Computed values

Within r2SCAN, MnPd3Zn4 [P4/mmm] (-2% biaxial strain in the (001) plane) is found to have a magnetic moment per atom of 0.41 μ_B/atom. Within vdW-DF2, Cd$_{7}$ZnSeTe$_{7}$ [R3m] (remark: doubtful: it includes the strain energy of another functional's geometry) is found to have a formation enthalpy of -0.42 eV per atom. β-cesium tin bromide was studied in M06-2X, where its calculated E$_{gap}$ equals 3.40 eV. TiTaNbN$_{3}$ [P3m1] was studied in r2SCAN, where its lattice parameter a equals 3.054 Å, its cell length c equals 7.673 Å, its ρ$_{calc}$ equals 9.745 g cm⁻³ and its average distance from each atom to its closest neighbor equals 2.157 Å. AsVO4 [I41/a] was studied in r2SCAN, where its lowest photon energy hν with α ≥ 10 μm⁻¹ equals 1.664 eV, its reflectivity at 589 nm equals 28.59 %, its n at 589 nm equals 3.089, its extinction coefficient k at 589 nm equals 0.763, its n at 193 nm equals 2.329 and its extinction coefficient k at 193 nm equals 2.280. NiS$_{2}$ (nickel disulfide) [P6$_{3}$mc] (-3.6% axial strain along [11$\bar{2}$0] at fixed cross-section) was studied in r2SCAN+D3(BJ), where its DOS within ~0.2 eV of E$_{F}$ equals 0.302 states/eV per atom, its total energy per atom referenced to zero strain equals 13.45 meV/atom and its axial stress under uniaxial loading (tensile positive) equals -7.609 GPa. Within HSE06@PBE, ordered Hf$_{0.25}$Zr$_{0.75}$O$_{2}$ [P1] is found to have a calculated minimum direct energy gap of 6.107 eV. Within HISS, C$_{6}$H$_{4}$S$_{4}$ [P2$_{1}$/c] (at p = 3 GPa) is found to have an effective mass of electrons of 1.04 m0. Within HSEsol, Mg$_{2}$GdLi [I4/mmm] (constrained to the Mg$_{2}$GdAg lattice) is found to have a magnetic moment per atom of 0.00 μ_B/atom. Within r2SCAN, Mg2Hg3Te5 [I-4m2] is found to have a ρ$_{calc}$ of 6.147 g cm⁻³, an average distance from each atom to its closest neighbor of 2.815 Å, a lattice parameter a of 4.642 Å, a cell length c of 32.31 Å and an average distance from the Te site to its 4 nearest neighbors of 2.828 Å. Nb$_{4}$O$_{5}$ [P4$_{2}$/nmc] (-0.8% (110) biaxial strain) was studied in PBEsol+DMFT, where its largest local d moment surviving at long times in the paramagnet equals 0.093 μ_B, its maximum short-time (τ = 0) d-shell moment equals 1.575 μ_B and its QP mass enhancement equals 1.137. UBi2O6 [P-3m1] was studied in PBEsol, where its formation enthalpy equals -2.08 eV per atom. Within HISS, HfVNi$_{4}$ [Pmmn] is found to have a DOS within ~0.4 eV of E$_{F}$ of 0.311 states/eV per atom. Within HSE06, AuBiTe [C2/c] (+1.6% (001) biaxial strain) is found to have a lattice parameter a of 12.36 Å, a unit-cell edge length b of 4.808 Å, a cell length c of 12.73 Å, a ρ$_{calc}$ of 9.743 g cm⁻³, an average distance from each atom to its closest neighbor of 2.755 Å and a minimum distance from Au to its nearest neighbors of 2.732 Å. Within rev-vdW-DF2, Ti4Te5S3 [Cm] (on the lattice of Hf4Te5S3) (remark: doubtful: the average over energy may be far from the value at the Fermi level itself, and can even change the other way) is found to have a DOS within ~0.4 eV of E$_{F}$ of 0.506 states/eV per atom. Within PBEsol, Fr2KScCl6 [Fm-3m] (on the lattice of Fr2KAlCl6) is found to have an optical transition energy (median) of 9.268 eV. Within PBEsol, C$_{12}$H$_{30}$I$_{4}$N$_{2}$ [C2/m] (at p = 6 GPa) is found to have an effective mass of electrons of 1.00 m0. Within MS0, CoPt [P$\bar{3}$m1] (+1% (0001) biaxial strain) is found to have a magnetic moment per atom of 1.14 μ_B/atom. Measurements on unstrained CoPt (L1_0, P4/mmm) find a saturation moment per atom of 0.95 μB (sample only partially ordered, neutron diffraction). C$_{20}$H$_{13}$Br$_{2}$Sb [P$\bar{1}$] was studied in r2SCAN+D4, where its calculated E$_{gap}$ equals 3.13 eV. YSc$_{2}$InN$_{4}$ [P2/m] was studied in MACE-MPA-0 (machine-learned potential), where its bulk elastic modulus equals 174 GPa. Ba$_{2}$Au$_{3}$Sn$_{4}$As [P$\bar{4}$m2] was studied in r2SCAN, where its lattice parameter a equals 4.969 Å, its cell length c equals 10.81 Å, its ρ$_{calc}$ equals 8.803 g cm⁻³ and its average distance from each atom to its closest neighbor equals 2.941 Å. Within PBEsol, Pb$_{2}$Zr$_{3}$O$_{8}$ [C2/m] (+0.5% (010) biaxial strain) is found to have an atomic volume of 15.7 Å^3/atom. Within r2SCAN+rVV10, TiIr [Pm$\bar{3}$m] (at p = 8 GPa) is found to have a DOS within ~0.2 eV of E$_{F}$ of 1.657 states/eV per atom. Ce$_{4}$Pt$_{3}$GeIn$_{2}$ [Amm2] was studied in HSE06, where its atomic volume equals 22.7 Å^3/atom.